Compound & System & Theory & Remark & ¹⁷O quadrupolar coupling constant C_Q [MHz] \\
\hline
low-density amorphous InGaZnO₄ (5.24 g/cm³) & O atom (bonded to 2 In and 2 Zn at 1.88 to 2.27 Å), defect-free, quenched sample 5 & r2SCAN with semicore states & such values missed their lab check; a learned potential made the glass & -0.72 \\